formula  symmetry  system  functional  remark  result
monoclinic ordered Y2Se0.5Te2.5  C2/m  +1.2% biaxial strain in the (010) plane  HSE06  -  computed bandgap 0.36 eV
Pt2Cu2Mn  R-3m  -  r2SCAN  not the ground state  E_f -0.05 eV/atom
rhombohedral Ni2AgIO6  R3  +2% biaxial strain in the (0001) plane, other dimensions held  HISS  not the ground state  computed bandgap 3.24 eV
orthorhombic lanthanum yttrium oxide  Imma  -1% biaxial strain in the (100) plane  PBEsol  doubtful  directional harmonic mean hole mass ⟨1/m_h*⟩⁻¹ 1.053 m_0
trigonal Al5InAsSb5  P3m1  -  HSE06  doubtful: it includes the strain energy of another functional's geometry  E_f -0.30 eV/atom
rhombohedral ordered Si2.5Ge1.5C  R3m  -  GAM  -  DOS within ~0.2 eV of E_F 0.105 states/eV per atom
tetragonal lithium orthothiostannate  I-42m  -  WC  -  average electron effective mass 0.51 m_0
cubic NiFe3  Pm-3n  -  r2SCAN  -  DOS within ~0.2 eV of E_F 0.677 states/eV per atom; spin polarization around the Fermi energy -62.67 %; max. atomic spin moment m_s 2.849 μB